DFT results

* Al2 Ga1 Li3 O6 [C2/m, monoclinic], Ga_Al×, 48-atom cell, from the pure elements: TPSS (remark: doubtful: it includes the strain energy of another functional's geometry) energy of formation 3.23 eV
* cubic antiperovskite Na3OCl, V_O×, 35-atom cell, from the pure elements: DFT (LDA) (remark: doubtful: it includes the strain energy of another functional's geometry) energy of formation 5.16 eV
* Ge1 Mo1 Si3 W1 [P4mm, tetragonal], W_Ge×, 24-atom cell, from the pure elements: PET-OMat-S (machine-learned potential) energy of formation 2.03 eV
* Ga1 N1, Ga_i×, under +0.75% of biaxial strain in the (0001) plane, 36-atom cell, N-rich: DFT-PBE energy of formation 9.28 eV
* rock-salt ZrN [Fm-3m, cubic], V_Zr×, 54-atom cell, Zr-rich: DFT-r2SCAN (remark: doubtful) energy of formation 2.71 eV
* La2 Lu1 O6 Y1 [P3m1, trigonal], V_O× (next to 3 La and 1 Y), 30-atom cell, from the pure elements: DFT-PBEsol energy of formation 6.72 eV
* S1 Se4 Te1 Zn6 [P3m1, trigonal], V_Se× (site 3 of 4), 36-atom cell, from the pure elements: DFT-PBEsol energy of formation 3.60 eV
* MoWS2Te2 [P3m1], neutral Te vacancy (next to 3 Mo), 24-atom cell, from the pure elements: MACE-MPA-0+D3(BJ) (machine-learned potential) energy of formation 1.89 eV